First-principles data

Within PBEsol+D3(BJ), a neutral C antisite on the S site in orthorhombic LiCNS in Pnma (simulation box of 32 atoms) is found to have a net spin moment of the cell of 2.002 μB and a largest spin moment on one atom of 0.621 μB.

Within r²SCAN, a neutral Ti antisite on the Ba site (site 1 of 2) in trigonal barium titanium manganese oxide (Ba3Ti2MnO9) in P-3m1 (simulation box of 45 atoms) is found to have a net spin moment of the cell of 10.99 μB and a largest spin moment on one atom of 2.682 μB.

Hg substituting for Al in YAlO3 in Pnma (1 in 8) was studied in r²SCAN, where its net spin moment of the cell equals 1 μB and its largest spin moment on one atom equals 0.254 μB.

Within GGA-PBEsol, substitutional Sr on the Rb site in tetragonal rubidium copper oxide (RbCuO) in I4/mmm (1 of 12 replaced) (remark: doubtful) is found to have a net spin moment of the cell of 0.237 μB and a largest spin moment on one atom of 0.005 μB.

A neutral Cu interstitial in HfZrO4 in I41md (24-atom cell) was studied in r2SCAN+D3(BJ), where its net spin moment of the cell equals 1 μB and its largest spin moment on one atom equals 0.130 μB.

Substitutional Ba on the K site in orthorhombic potassium neptunium selenide (KNp2Se6) in Immm (1 of 4 replaced) was studied in GAM (remark: doubtful), where its net spin moment of the cell equals 26.98 μB.

Substitutional As on the Se site in hexagonal potassium copper selenide (KCuSe) in P63/mmc (1 of 8 replaced) was studied in r2SCAN+D4 (remark: doubtful), where its net spin moment of the cell equals 0.126 μB and its largest spin moment on one atom equals 0.044 μB.

Substitutional Ni on the W site in 2H-tungsten diselenide (1 of 18 replaced) was studied in PBEsol+SOC (remark: doubtful: the moment doesn't fit the electron count, so bands are partly filled on this k-mesh), where its net spin moment of the cell equals 3.008 μB, its largest spin moment on one atom equals 0.820 μB and its largest orbital moment on one atom, in size equals 0.013 μB.

Substitutional Y on the W site in wolframite nickel tungstate (1 of 4 replaced) was studied in r²SCAN (remark: not the ground state), where its net spin moment of the cell equals 5 μB and its largest spin moment on one atom equals 1.627 μB.

A neutral B interstitial in orthorhombic hafnium tungsten iridium oxide (Hf2WIrO8) in Cmmm (simulation box of 24 atoms) was studied in r2SCAN+D3(BJ) (remark: doubtful), where its net spin moment of the cell equals 1 μB and its largest spin moment on one atom equals 0.222 μB.

Within GGA-PBEsol, substitutional P on the S site (next to 4 Cd) in orthorhombic ordered Cd0.5Zn0.5S in Pmm2 (1 of 12 replaced) (remark: doubtful) is found to have a net spin moment of the cell of 0.143 μB and a largest spin moment on one atom of 0.027 μB.

Within optPBE-vdW, substitutional Fe on the Se site in β-gallium selenide (1 of 16 replaced) (remark: doubtful: the moment doesn't fit the electron count, so bands are partly filled on this k-mesh) is found to have a net spin moment of the cell of 2.227 μB and a largest spin moment on one atom of 2.537 μB.

Within mBJ, substitutional Mg on the Si site in hafnon (hafnium silicate) (1 of 6 replaced) is found to have a net spin moment of the cell of 2 μB and a largest spin moment on one atom of 0.427 μB.

Zn substituting for Ni (next to 9 Ni and 3 Sn) in Ni5Sn in R32 (1 in 20) was studied in LDA (remark: doubtful: the run may have ended in a false, metastable or unconverged electronic or spin state), where its net spin moment of the cell equals 0.039 μB and its largest spin moment on one atom equals 0.004 μB.

P substituting for Te (5-fold site) in Na2PtTe2 in Cmc21 (1 in 12) was studied in r²SCAN, where its net spin moment of the cell equals 1 μB and its largest spin moment on one atom equals 0.289 μB.

Within TPSS, substitutional vanadium on the Si site in sinoite (disilicon dinitride oxide) (1 of 16 replaced) is found to have a net spin moment of the cell of 1 μB and a largest spin moment on one atom of 0.916 μB.